Ta2ReMoP4 [P3m1] / PET-OMat-S (machine-learned potential) (remark: without LO-TO splitting) / highest optical phonon frequency at Γ 451 cm^-1
Hg2SSe [P-4m2, No. 115], +1% biaxial strain parallel to (001) / DFT (PBE) / lowest q = 0 optical phonon frequency ν_opt (minus sign if imaginary) 22.32 cm^-1
Ag2MnV3O8 [R3m] / SevenNet-0 (machine-learned potential) (remark: not the ground state) / lowest q = 0 optical phonon frequency ν_opt (minus sign if imaginary) -179.2 cm^-1
Mg8S7Se [P3m1, No. 156], -0.5% [0001] uniaxial strain / PET-OMat-S (machine-learned potential) / cell volume per atom 23.5 A^3/atom